We ran DFT (r2SCAN) on wurtzite AlN with Ca on 16.7% of the cation sites and Hf on 16.7% of the cation sites ((0001) film at +1% biaxial strain, one quasi-random Al32Ca8Hf8N48 cell) (remark: not checked against measurements) and found that its open-circuit longitudinal sound velocity along the c axis is 7.13 km/s.

When In-substituted wurtzite AlN (50% cation-site substitution) (stress-free, one quasi-random Al24In24N48 cell) is calculated with DFT (r2SCAN), the open-circuit longitudinal sound velocity along the c axis is 7.56 km/s.

When wurtzite AlN co-doped with Ga (12.5% of cation sites) and La (12.5% of cation sites) (stress-free, one quasi-random Al36Ga6La6N48 cell) is calculated with DFT (r2SCAN), the open-circuit longitudinal sound velocity along the c axis is 8.70 km/s.

When Lu-substituted wurtzite GaN (8.33% cation-site substitution) ((0001) film at +2% biaxial strain, one quasi-random Ga44Lu4N48 cell) is calculated with DFT (LDA) (remark: not checked against measurements), the open-circuit longitudinal sound velocity along the c axis is 7.06 km/s.

We ran DFT-PBEsol on B-substituted wurtzite Al0.67Sc0.33N (16.7% cation-site substitution) ((0001) film at -3% biaxial strain, one quasi-random Al24Sc16B8N48 cell) (remark: not checked against measurements) and found that its open-circuit longitudinal sound velocity along the c axis is 8.63 km/s.

When wurtzite Al0.75Sc0.25N with Hf on 6.25% of the cation sites and compensating vacancies on 2.08% of the cation sites ((0001) film at +2% biaxial strain, one quasi-random Al32Sc12Hf3N48 cell) is calculated with r2SCAN+rVV10 (remark: not checked against measurements), the open-circuit longitudinal sound velocity along the c axis is 8.00 km/s.

We ran DFT-PBEsol on Y-substituted wurtzite GaN (8.33% cation-site substitution) ((0001) film at -3% biaxial strain, one quasi-random Ga44Y4N48 cell) (remark: not checked against measurements) and found that its open-circuit longitudinal sound velocity along the c axis is 7.76 km/s.

We ran DFT-PBEsol on wurtzite GaN co-doped with Mg (16.7% of cation sites) and Zr (16.7% of cation sites) (stress-free, one quasi-random Ga32Mg8Zr8N48 cell) (remark: not checked against measurements) and found that its open-circuit longitudinal sound velocity along the c axis is 6.86 km/s.

We ran DFT (r2SCAN) on wurtzite AlN alloyed with Be at 2.08% of the metal sites and O at 2.08% of the non-metal sites (stress-free, one quasi-random Al47BeN47O cell) and found that its open-circuit longitudinal sound velocity along the c axis is 11.20 km/s.

We ran r2SCAN+rVV10 on wurtzite GaN co-doped with Mg (16.7% of cation sites) and Ge (16.7% of cation sites) (stress-free, one quasi-random Ga32Mg8Ge8N48 cell) (remark: not checked against measurements) and found that its open-circuit longitudinal sound velocity along the c axis is 8.04 km/s.

When La-substituted wurtzite Al0.67Sc0.33N (8.33% cation-site substitution) (stress-free, one quasi-random Al28Sc16La4N48 cell) is calculated with DFT-PBEsol, the open-circuit longitudinal sound velocity along the c axis is 7.89 km/s.

When wurtzite GaN with Sb on 16.7% of the cation sites (stress-free, one quasi-random Ga40Sb8N48 cell) is calculated with DFT-PBEsol (remark: not checked against measurements; the gap is narrow, which makes responses unsure), the open-circuit longitudinal sound velocity along the c axis is 6.74 km/s.

When wurtzite AlN co-doped with Be (16.7% of cation sites) and Si (16.7% of cation sites) (stress-free, one quasi-random Al32Be8Si8N48 cell) is calculated with DFT-PBEsol, the open-circuit longitudinal sound velocity along the c axis is 10.89 km/s.

We ran DFT (r2SCAN) on Gd-substituted wurtzite GaN (16.7% cation-site substitution) (stress-free, one quasi-random Ga40Gd8N48 cell) (remark: not checked against measurements) and found that its open-circuit longitudinal sound velocity along the c axis is 6.73 km/s.

When wurtzite AlN co-doped with Ga (4.17% of cation sites) and Lu (4.17% of cation sites) (stress-free, one quasi-random Al44Ga2Lu2N48 cell) is calculated with DFT (LDA), the open-circuit longitudinal sound velocity along the c axis is 9.88 km/s.

When wurtzite AlN co-doped with Mg (16.7% of cation sites) and Si (16.7% of cation sites) ((0001) film at +3% biaxial strain, one quasi-random Al32Mg8Si8N48 cell) is calculated with r2SCAN+rVV10 (remark: not checked against measurements), the open-circuit longitudinal sound velocity along the c axis is 10.05 km/s.

We ran hybrid DFT (HSE06) on wurtzite AlN co-doped with 12.5% Mg and 12.5% Hf on the cation sublattice, with the dopants forming complete columns along the c axis (stress-free, Al36Mg6Hf6N48 cell) and found that its open-circuit longitudinal sound velocity along the c axis is 8.56 km/s.

We ran r2SCAN+rVV10 on wurtzite Al0.75Sc0.25N with O on 6.25% of the anion sites and compensating vacancies on 2.08% of the cation sites ((0001) film at +2% biaxial strain, one quasi-random Al35Sc12N45O3 cell) (remark: not checked against measurements) and found that its open-circuit longitudinal sound velocity along the c axis is 8.96 km/s.

We ran r2SCAN+rVV10 on B-substituted wurtzite GaN (16.7% cation-site substitution) ((0001) film at -2% biaxial strain, one quasi-random Ga40B8N48 cell) (remark: not checked against measurements) and found that its open-circuit longitudinal sound velocity along the c axis is 8.51 km/s.

When La-substituted wurtzite AlN (8.33% cation-site substitution) ((0001) film at 0% biaxial strain, one quasi-random Al44La4N48 cell) is calculated with DFT (r2SCAN) (remark: not checked against measurements), the open-circuit longitudinal sound velocity along the c axis is 9.77 km/s.

We ran r2SCAN+rVV10 on wurtzite AlN co-doped with B (16.7% of cation sites) and Gd (16.7% of cation sites) (stress-free, one quasi-random Al32B8Gd8N48 cell) and found that its open-circuit longitudinal sound velocity along the c axis is 8.24 km/s.

We ran DFT (r2SCAN) on wurtzite AlN co-doped with Zn (12.5% of cation sites) and Ge (12.5% of cation sites) (stress-free, one quasi-random Al36Zn6Ge6N48 cell) and found that its open-circuit longitudinal sound velocity along the c axis is 9.89 km/s.

When wurtzite Al0.75Sc0.25N co-doped with Mg (2.08% of cation sites) and Si (2.08% of cation sites) (stress-free, one quasi-random Al34Sc12SiMgN48 cell) is calculated with DFT (r2SCAN), the open-circuit longitudinal sound velocity along the c axis is 9.40 km/s.

When wurtzite AlN:C,O (2.08% C and 2.08% O on an anion-site basis) (stress-free, Al48CN46O cell) is calculated with DFT (LDA), the open-circuit longitudinal sound velocity along the c axis is 10.55 km/s.

When wurtzite GaN with Li on 4.17% of the cation sites and Hf on 8.33% of the cation sites (stress-free, one quasi-random Ga42Hf4Li2N48 cell) is calculated with DFT (LDA) (remark: not checked against measurements), the open-circuit longitudinal sound velocity along the c axis is 7.26 km/s.

When wurtzite ZnO with Cd on 25% of the cation sites ((0001) film at +3% biaxial strain, one quasi-random Zn36Cd12O48 cell) is calculated with DFT-PBEsol (remark: not checked against measurements; the gap is narrow, which makes responses unsure), the open-circuit longitudinal sound velocity along the c axis is 5.17 km/s.

We ran DFT (LDA) on Sc-substituted wurtzite GaN (25% cation-site substitution) ((0001) film at 0% biaxial strain, one quasi-random Ga36Sc12N48 cell) (remark: not checked against measurements) and found that its open-circuit longitudinal sound velocity along the c axis is 7.27 km/s.

When wurtzite GaN with Sr on 12.5% of the cation sites and Zr on 12.5% of the cation sites (stress-free, one quasi-random Ga36Sr6Zr6N48 cell) is calculated with hybrid DFT (HSE06) (remark: not checked against measurements), the open-circuit longitudinal sound velocity along the c axis is 6.75 km/s.

We ran DFT (r2SCAN) on B-substituted wurtzite GaN (4.17% cation-site substitution) ((0001) film at +2% biaxial strain, one quasi-random Ga46B2N48 cell) (remark: not checked against measurements) and found that its open-circuit longitudinal sound velocity along the c axis is 8.01 km/s.

When Sc-substituted wurtzite AlN (8.33% cation-site substitution) ((0001) film at +2% biaxial strain, one quasi-random Al44Sc4N48 cell) is calculated with DFT (LDA) (remark: not checked against measurements), the open-circuit longitudinal sound velocity along the c axis is 9.79 km/s.

When wurtzite GaN co-doped with Ca (12.5% of cation sites) and Hf (12.5% of cation sites) (stress-free, one quasi-random Ga36Ca6Hf6N48 cell) is calculated with DFT-PBEsol (remark: not checked against measurements), the open-circuit longitudinal sound velocity along the c axis is 6.36 km/s.

We ran hybrid DFT (HSE06) on In-substituted wurtzite Al0.83Sc0.17N (4.17% cation-site substitution) (stress-free, one quasi-random Al38Sc8In2N48 cell) and found that its open-circuit longitudinal sound velocity along the c axis is 9.55 km/s.